We ran SOGGA on orthorhombic FeCo₃B₂ (Fmm2) and found that its magnetic moment is 0.91 μB per atom.